First-principles data

Compound, Symmetry, System, Functional, Remark, Result
zinc-blende Si0.5Ge0.5, F-43m, "V_Si-B_Si complex, an ordered alloy, in its lowest form at each charge", HSE06, the spin is unsure; not checked against measurements, (1-/0) thermodynamic transition level above the valence band edge 0.40 eV; pressure coefficient of ε(0/-1) − E_V -6 meV/GPa; pressure coefficient of the depth of the (0/-1) charge transition level below the conduction band edge -12 meV/GPa
4H-silicon carbide, -, "N_i-P_C complex, in its lowest form at each charge", DD-r²SCAN, the pair may not be bound; its two charges lie on unlike sites or axes; not checked against measurements, (0/2+) thermodynamic transition level above the valence band edge 1.01 eV; pressure coefficient of ε(+2/0) − E_V 10 meV/GPa; pressure coefficient of the depth of the (+2/0) charge transition level below the conduction band edge -7 meV/GPa
Ga on W's site in free-standing monolayer 2H-WSe2, -, -, HSE06, a charge is only barely stable; such values missed their lab check, (0/1+) thermodynamic transition level above the valence band edge 0.02 eV; (0/1+) thermodynamic transition level below the conduction band edge 2.05 eV; ε(+1/0) vs. vacuum -5.45 eV; (2-/1-) thermodynamic transition level above the valence band edge 1.99 eV; (2-/1-) thermodynamic transition level below the conduction band edge 0.08 eV; ε(-1/-2) vs. vacuum -3.48 eV
bromellite (beryllium oxide), -, vanadium atom occupying a beryllium lattice site, HSE06, less sure for a partly filled d or f shell; the host's gap may be too narrow; this method missed its lab check, (1-/0) thermodynamic transition level above the valence band edge 7.44 eV; (1-/0) thermodynamic transition level below the conduction band edge 2.12 eV; (2-/1-) thermodynamic transition level above the valence band edge 8.87 eV; (2-/1-) thermodynamic transition level below the conduction band edge 0.69 eV; (3-/2-) thermodynamic transition level above the valence band edge 9.15 eV; (3-/2-) thermodynamic transition level below the conduction band edge 0.41 eV
orthorhombic ordered Hf0.5Zr0.5O2, Cmmm, C_Zr defect, HSE06, the carriers may be the host's own; a charge may not be stable; the host's gap may be too narrow, (0/4+) thermodynamic transition level above the valence band edge 0.96 eV; (0/4+) thermodynamic transition level below the conduction band edge 4.35 eV
V_Ga in free-standing monolayer GaS, -, -, HSE06, the defect holds the carrier little better than the perfect sheet does; such values missed their lab check, (1+/2+) thermodynamic transition level above the valence band edge -0.67 eV; (1+/2+) thermodynamic transition level below the conduction band edge 3.91 eV; ε(+2/+1) vs. vacuum -7.45 eV
cubic indium phosphide, F-43m, "As_In defect, in its lowest form at each charge", r2SCAN, -, (0/1+) thermodynamic transition level above the valence band edge 0.63 eV; pressure coefficient of ε(+1/0) − E_V 20 meV/GPa; pressure coefficient of the depth of the (+1/0) charge transition level below the conduction band edge 65 meV/GPa
monoclinic IGZO, P2/m, "V_O-N_O complex, with its cations ordered, on the O site with 2 Ga + 2 Zn neighbours at a mean 2.03 Å and the O site with 3 In + 1 Zn neighbours at a mean 2.12 Å, net spin 1 μB at charge +2 and 0 μB at charge +1, in a metastable form at charge +1", DD-r²SCAN, the pair isn't bound at some charges, (1+/2+) thermodynamic transition level above the valence band edge 2.22 eV; (1+/2+) thermodynamic transition level below the conduction band edge 1.87 eV